DFT results

1. ZrWGe (P4/nmm): HSE12 electronic density of states near the Fermi level (within about 0.2 eV) 0.400 states/eV per atom
2. Lu2GeSe (R-3m), on the lattice of Lu2SiSe: r2SCAN+D3(BJ)-ATM electronic density of states near the Fermi level (within about 0.2 eV) 0.148 states/eV per atom
3. Hf2MoSe3Te3 (No. 156): rev-vdW-DF2 electronic density of states near the Fermi level (within about 0.2 eV) 0.355 states/eV per atom
4. LaPtGa2 (No. 65), -4.5% biaxial strain in the (010) plane: HSE06 electronic density of states near the Fermi level (within about 0.2 eV) 0.366 states/eV per atom
5. aluminum diboride (No. 191), +1.2% shear strain between [11-20] and [1-100]: HSE06 electronic density of states near the Fermi level (within about 0.2 eV) 0.107 states/eV per atom
6. MgLaNi (No. 12), at 2 GPa: BEEF-vdW electronic density of states near the Fermi level (within about 0.2 eV) 0.886 states/eV per atom
7. PtCo2CuRuAl5 (No. 8), +3% uniaxial strain along [010]: PBEsol electronic density of states near the Fermi level (within about 0.2 eV) 0.634 states/eV per atom, strain-induced change in total energy 7.931 meV atom⁻¹, axial stress under uniaxial loading (tensile positive) 6.212 GPa
8. Co3AuAl4 (No. 156): r2SCAN+rVV10 electronic density of states near the Fermi level (within about 0.2 eV) 0.477 states/eV per atom, spin polarization near the Fermi level -37.15 %, arithmetic mean of the Voigt and Reuss shear moduli 40.64 GPa, polycrystalline Young's modulus (Hill) 110.8 GPa, elastic constant C11 183.3 GPa, elastic constant C12 135.3 GPa
9. InGa3BAs5 (No. 160): WC electronic density of states near the Fermi level (within about 0.2 eV) 0.030 states/eV per atom
10. MnAl2Ge (No. 63), -3% biaxial strain in the (010) plane: PBEsol electronic density of states near the Fermi level (within about 0.2 eV) 0.396 states/eV per atom, spin polarization near the Fermi level -22.38 %, maximum local spin moment 0.774 μB, strain-induced change in total energy 17.36 meV atom⁻¹, average in-plane stress (tensile positive) -6.617 GPa
11. L12 TaCo3 (No. 221), +3% uniaxial strain along [111], other dimensions held: r²SCAN electronic density of states near the Fermi level (within about 0.2 eV) 0.755 states/eV per atom, mean magnitude of the group velocity on the Fermi surface 2.802 10⁵ m/s, axial stress under uniaxial loading (tensile positive) 14.11 GPa
12. PtTe5 (No. 65): PBEsol+SOC electronic density of states near the Fermi level (within about 0.2 eV) 0.358 states/eV per atom